compound & space group & case & method & remark & result \\
\hline
Al2MnCu & P4/mmm & - & optB88-vdW & - & magnetic moment 0.54 Bohr magnetons per atom \\
ZrNiGe2 & Pmn2_1 & (100) face, 3.9 Å thin film & vdW-DF-cx & doubtful & density of states within about 0.2 eV of the Fermi energy 0.460 states/eV per atom \\